Calculated properties

compound; space group; functional; remark; maximum zone-center phonon frequency (no LO-TO splitting) [cm-1]
C2SiZr; R3m; r2SCAN; without LO-TO splitting; 778